Task: estimate the DFT-HSE06 result for a Ge dangling bond (backed by three Si) near the interface of SiO2 on relaxed Si0.75Ge0.25(001) (0.5 Å into the Si0.75Ge0.25 from interface 2, total charge 0, reaction: Ge• + H2O → Ge-OH + H) (remark: one path at one site in one model; the released atom ends up bonded, not free; an end point may not be fully relaxed; not checked against measurements).
Answer: apparent activation energy relative to the separated neutral dangling bond and gas-phase H2O 1.18 eV and final-state energy on the reaction path, measured from the unreacted neutral dangling bond and isolated H2O 0.48 eV